amorphous InGaZnO4 of low density (4.75 g/cm³), In atom (bonded to 5 O at 2.02 to 2.40 Å), defect-free, quenched sample 7 / LAK on r2SCAN geometries (remark: such values missed their lab check, which had only other elements; a learned potential made the glass) / ¹¹⁵In C_Q: 216 MHz
amorphous InGaZnO_x (In/Ga/Zn molar ratio 1/3/2), In atom (bonded to 5 O; 3.28 Å from the defect) at interstitial H (charge +1; as a hydroxyl; nearest metals Ga at 2.5 Å, Ga at 2.6 Å, In at 2.9 Å, In at 3.3 Å and Zn at 3.5 Å) / LAK on r2SCAN geometries (remark: such values missed their lab check, which had only other elements; a learned potential made the glass; the sign means little, as η is near 1) / ¹¹⁵In C_Q: 209 MHz
amorphous InGaZnO_x (In/Ga/Zn molar ratio 1/1/4), In atom (bonded to 5 O; 2.58 Å from the defect) at interstitial H (charge -1; as a hydroxyl; nearest metals Ga at 2.5 Å, In at 2.5 Å, In at 2.6 Å, In at 2.7 Å and Zn at 2.8 Å) / HSE06 on r2SCAN geometries (remark: such values missed their lab check, which had only other elements; a learned potential made the glass; it may ionize in a larger cell; metals trap two of the electrons, and in HSE06 such forms are almost never as stable as charge +1; includes a lasting rearrangement of the glass) / ¹¹⁵In C_Q: 168 MHz
amorphous InGaZnO_x (In/Ga/Zn molar ratio 5/1/3), In atom (bonded to 5 O; to 6 O without the defect; 3.76 Å from the defect) at an O vacancy (charge +2; the missing O was bonded to 1 Ga and 2 Zn; nearest metals Zn at 2.4 Å, Ga at 2.5 Å, Zn at 2.7 Å, Zn at 3.0 Å and Zn at 3.4 Å) / HSE06 on r2SCAN geometries (remark: such values missed their lab check, which had only other elements; a learned potential made the glass; includes a lasting rearrangement of the glass) / ¹¹⁵In C_Q: 332 MHz
amorphous In-Ga-Zn oxide (In:Ga:Zn = 3:1:1), In atom (bonded to 6 O; to 5 O without the defect; 2.61 Å from the defect) at interstitial H (charge +1; as a hydroxyl; nearest metals In at 2.6 Å, In at 2.6 Å, In at 3.0 Å, Ga at 3.2 Å and In at 3.8 Å) / r2SCAN (remark: such values missed their lab check, which had only other elements; a learned potential made the glass; the sign means little, as η is near 1) / ¹¹⁵In C_Q: 291 MHz / asymmetry ηQ of the quadrupole coupling tensor: 0.95
amorphous InGaZnO_x (In/Ga/Zn molar ratio 10/1/1), In atom (bonded to 5 O at 2.08 to 2.21 Å), sample 4, generated by quenching, no defect introduced / HSE06 on r2SCAN geometries (remark: such values missed their lab check, which had only other elements; a learned potential made the glass; the sign means little, as η is near 1) / ¹¹⁵In C_Q: -237 MHz
amorphous In-Zn mixed oxide with a molar In-to-Zn ratio of 1:1, In atom (neighbours O at 2.03, 2.11, 2.15, 2.27, 2.44 and 2.52 Å; nearest metal Zn at 3.27 Å; 2.04 Å from the defect) at an O vacancy (charge +2; the missing O was bonded to 3 In and 2 Zn; nearest metals In at 2.0 Å, In at 2.4 Å, Zn at 2.5 Å, Zn at 2.7 Å and In at 2.7 Å) / LAK on r2SCAN geometries (remark: such values missed their lab check, which had only other elements; a learned potential made the glass) / ¹¹⁵In C_Q: -334 MHz / asymmetry ηQ of the quadrupole coupling tensor: 0.59
amorphous In-Ga mixed oxide with a molar In-to-Ga ratio of 1:1, In atom (bonded to 6 O; 2.57 Å from the defect) at interstitial H (charge -1; as a hydroxyl; nearest metals Ga at 2.5 Å, In at 2.6 Å, In at 2.8 Å, In at 2.9 Å and In at 3.0 Å) / LAK on r2SCAN geometries (remark: such values missed their lab check, which had only other elements; a learned potential made the glass; metals trap two of the electrons, and in HSE06 such forms are almost never as stable as charge +1; includes a lasting rearrangement of the glass) / ¹¹⁵In C_Q: -253 MHz
amorphous-phase In₂O₃, In atom (bonded to 5 O at 2.04 to 2.36 Å), sample 3, generated by quenching, no defect introduced / r2SCAN (remark: such values missed their lab check, which had only other elements; a learned potential made the glass) / ¹¹⁵In C_Q: 85 MHz / asymmetry ηQ of the quadrupole coupling tensor: 0.62
amorphous In-Ga-Zn oxide (In:Ga:Zn = 2:1:1), In atom (bonded to 5 O; 3.51 Å from the defect) at interstitial H (charge -1; as H on metal; nearest metals In at 1.8 Å, In at 1.9 Å, Ga at 2.8 Å, In at 3.4 Å and Ga at 3.5 Å) / HSE06 on r2SCAN geometries (remark: such values missed their lab check, which had only other elements; a learned potential made the glass; usually not the lowest form at this charge) / ¹¹⁵In C_Q: -301 MHz
amorphous In-Ga-Zn oxide (In:Ga:Zn = 4:2:3), In atom (neighbours O at 2.07, 2.11, 2.12 and 2.13 Å; H at 1.89 Å; nearest metal In at 3.25 Å; 1.89 Å from the defect) at an O vacancy holding one H (charge +1; as H on metal; the missing O was bonded to 3 In and 1 Zn; nearest metals In at 2.1 Å, In at 2.3 Å, Zn at 2.4 Å, In at 2.7 Å and Zn at 3.1 Å) / HSE06 on r2SCAN geometries (remark: such values missed their lab check, which had only other elements; a learned potential made the glass) / ¹¹⁵In C_Q: -233 MHz / asymmetry ηQ of the quadrupole coupling tensor: 0.84
amorphous InGaZnO_x (In/Ga/Zn molar ratio 2/1/2), In atom (bonded to 4 O; to 5 O without the defect; 2.55 Å from the defect) at an O vacancy holding two H (charge 0; as two H on metals; the missing O was bonded to 3 In and 1 Ga; nearest metals Ga at 1.9 Å, In at 2.3 Å, In at 2.6 Å, In at 2.6 Å and Ga at 3.3 Å) / HSE06 on r2SCAN geometries (remark: such values missed their lab check, which had only other elements; a learned potential made the glass) / ¹¹⁵In C_Q: -287 MHz
amorphous InGaZnO_x (In/Ga/Zn molar ratio 3/1/2), In atom (bonded to 5 O; 3.00 Å from the defect) at interstitial H (charge -1; as a hydroxyl; nearest metals Zn at 2.3 Å, In at 2.4 Å, In at 2.7 Å, In at 2.8 Å and In at 3.0 Å) / r2SCAN (remark: such values missed their lab check, which had only other elements; a learned potential made the glass; metals trap two of the electrons, and in HSE06 such forms are almost never as stable as charge +1; includes a lasting rearrangement of the glass; the sign means little, as η is near 1) / ¹¹⁵In C_Q: 223 MHz / asymmetry ηQ of the quadrupole coupling tensor: 0.93
amorphous InGaZnO_x (In/Ga/Zn molar ratio 2/2/1), In atom (bonded to 5 O; 3.31 Å from the defect) at interstitial H (charge -1; as H on metal; nearest metals Zn at 1.6 Å, In at 2.1 Å, Ga at 2.7 Å, In at 2.8 Å and In at 3.3 Å) / LAK on r2SCAN geometries (remark: such values missed their lab check, which had only other elements; a learned potential made the glass; usually not the lowest form at this charge; includes a lasting rearrangement of the glass) / ¹¹⁵In C_Q: -192 MHz
amorphous InGaZnO_x (In/Ga/Zn molar ratio 4/1/1), In atom (bonded to 5 O; 3.19 Å from the defect) at interstitial H (charge -1; as H on metal; nearest metals In at 1.8 Å, In at 2.0 Å, In at 2.4 Å, In at 3.2 Å and In at 3.6 Å) / HSE06 on r2SCAN geometries (remark: such values missed their lab check, which had only other elements; a learned potential made the glass; the structure isn't a minimum in HSE06; usually not the lowest form at this charge; includes a lasting rearrangement of the glass) / ¹¹⁵In C_Q: 246 MHz
amorphous In-Ga mixed oxide with a molar In-to-Ga ratio of 3:1, In atom (bonded to 5 O at 2.13 to 2.24 Å), sample 4, generated by quenching, no defect introduced / r2SCAN with semicore states (remark: such values missed their lab check, which had only other elements; a learned potential made the glass) / ¹¹⁵In C_Q: 238 MHz